First-principles data

F-43m phase of ZnSe with As-for-Se substitution at 6.25% of the Se positions (doping level 1.4×10²¹ cm⁻³), periodic array of neutral dopants, at the undoped r2SCAN lattice, no spin-orbit coupling | LAK on r2SCAN geometries (remark: not checked against measurements) | mean As-p state energy in the valence band, E − E_VBM -0.52 eV | bottom of the As p level in the valence band (above the valence band edge) -0.60 eV | top of the arsenic p level in the valence band, referenced to the valence band top -0.44 eV | filling of the As p level in the valence band 100 % | share on As of the As p level in the valence band 29 %